DFT results

Q: What does r²SCAN give for the (010) surface of BaP10 (space group Cmc21, orthorhombic) (terminated by BaP over 2 P, from the bulk band edges)?
A: The IP is 4.3 eV.

Q: What does HSE give for La on Hf's site next to Ti on Hf's site in HfZrO4 (space group Pc) (an ordered alloy) (remark: the host may rearrange around La_Hf–Ti_Hf(+2); shallow levels aren't counted)?
A: The highest stable charge state is 2 e.

Task: estimate the HSE result for the (010) surface of Cr2P5O16 (space group P2/c, monoclinic) (terminated by 2 P over 4 O, from the bulk band edges).
Answer: IP 8.0 eV

Q: What does r²SCAN with HSE06 band edges give for bismuth at the lead position in K2Pb(SO4)2 (space group R-3m, rhombohedral) (in the growth that favours it most) (remark: further charges may be stable)?
A: The defect formation energy at mid-gap is 0.35 eV.

Task: estimate the r²SCAN with HSE06 band edges result for lithium at the strontium position in aragonite-type SrCO3 (in the growth that favours it most) (remark: further charges may be stable).
Answer: charge-state 0 formation energy (EF at the VB maximum) 1.54 eV and charge-state -1 formation energy (EF at the VB maximum) 3.39 eV

Q: What does r²SCAN give for the (131) surface of Sc6S5 (space group C2/m) (ending in Sc6S5 over Sc6S5)?
A: The direction-averaged surface stress (tensile positive) is 1.9 N/m.

Q: What does r²SCAN give for the (001) surface of ScNiCuSi2 (space group I-4m2, tetragonal) (terminated by Sc over Si and, on the other side, terminated by Si over NiCu)?
A: The surface energy averaged over both terminations is 1.96 J/m^2 and the half the trace of the mean surface stress tensor (tensile positive) is -0.6 N/m.

Task: estimate the r²SCAN result for the (001) surface of MnFeGa (space group Pnma, orthorhombic) (terminated by Mn over Ga).
Answer: surface energy per unit area 1.7 J/m^2

Task: estimate the r²SCAN+U+rVV10 result for the (11-20) surface of CsNiBr3 (space group P63/mmc, hexagonal) (terminated by Br over CsNiBr, from the bulk band edges).
Answer: IP 6.7 eV

Task: estimate the r²SCAN+rVV10 result for LuBr2Cl (space group C2/m, monoclinic).
Answer: E_exfol 9.9 meV/Å², per-atom exfoliation energy 50 meV/atom, exfoliation energy relative to a lower-energy bulk stacking 10.3 meV/Å² and ionisation energy of the monolayer 7.84 eV

Task: estimate the r²SCAN result for a random alloy of Au3In0.75Sc0.25 (space group Pmmn, orthorhombic).
Answer: formation energy from the elements -0.3 eV per atom

Q: What does r²SCAN+rVV10 with HSE06 band edges give for Gd on Cd's site in Cd(CH4N2S)2(SCN)2·2H2O (space group P-1)?
A: The ZPL position for electron capture by a center of charge 0 is 2.58 eV, the reorganisation energy λ for electron capture by a centre of charge 0 is 2.15 eV, the avg. phonon energy (e⁻ capture at q = 0) is 44 meV and the classical energy barrier to non-radiative electron capture by the defect in charge state 0 is 0.02 eV.

Q: What does r²SCAN+rVV10 give for Ca2LaCu2Ge2 (space group R-3m, rhombohedral)?
A: The minimum copper–germanium bond distance d_min is 2.44 angstrom, the minimum calcium–copper bond distance d_min is 3.05 angstrom and the minimum lanthanum–germanium bond distance d_min is 3.20 angstrom.

Task: estimate the r²SCAN+rVV10 with HSE06 band edges result for Bi on Ba's site in Ba2BiInS5 (space group Cmc21) (site 4a at 0 0.11 0).
Answer: PL FWHM (300 K, hole capture, initial charge 0) 0.36 eV

Q: What does r²SCAN with HSE06 band edges give for O on Te's site in wurtzite BeTe (space group P63mc)?
A: The (0/2-) defect level above the top of the valence band is 1.75 eV and the (0/2-) defect level below the bottom of the conduction band is 1.16 eV.

Q: What does HSE give for the (101) surface of Ag2HgGeS4 (space group I-42m) (ending in half a plane of Hg over S, from the bulk band edges)?
A: The IP is 6.1 eV.

Q: What does r²SCAN+rVV10 with HSE06 band edges give for fluorine at the tellurium position in AgMg2InTe4 (space group I-42m, tetragonal)?
A: The PL FWHM (300 K, hole capture, initial charge 0) is 0.43 eV.

Task: estimate the HSE result for the (100) surface of Ba4Zr3TiO12 (space group P4/mmm, tetragonal) (terminated by Zr3TiO8 over Ba4O4, from the bulk band edges).
Answer: IP 6.7 eV

Task: estimate the HSE result for the (001) surface of Ag2Ga2Se3S (space group C2, monoclinic) (terminated by Ag over Se, from the bulk band edges).
Answer: IP 5.9 eV

Q: What does r²SCAN with HSE06 band edges give for carbon at the nitrogen position in ZnGa3ON3 (space group P1, triclinic) (site 1a at 0.49 0.5 0.19, in equilibrium with the phases into which the crystal would decompose)?
A: The charge-state +1 formation energy (EF at the VB maximum) is 3.55 eV, the charge-state 0 formation energy (EF at the VB maximum) is 2.67 eV and the charge-state -1 formation energy (EF at the VB maximum) is 3.67 eV.

Q: What does r²SCAN give for the (100) surface of ZnAl2Se2S2 (space group C2, monoclinic) (terminated by Se (out of SeS) over S (out of SeS) and ZnAl2, from the bulk band edges)?
A: The IP is 7.2 eV.

Q: What does r²SCAN+rVV10 give for the (121) surface of Ba3SiO (space group Imma) (ending in 2 Ba over Ba) (remark: The ionisation energy lies outside the usual range, so it may be wrong)?
A: The Δz of surface Ba (positive away from the slab center) is -0.25 angstrom.

Task: estimate the r²SCAN result for the (01-12) surface of Sc4Ir2Cu (space group R-3m, rhombohedral) (terminated by a half-occupied layer of Cu over 2 Sc).
Answer: vacuum work function 3.1 eV

Q: What does r²SCAN give for the (112) surface of Cu5Sn2S7 (space group C2, monoclinic) (terminated by 5 S over 2 S)?
A: The vacuum work function is 6.2 eV.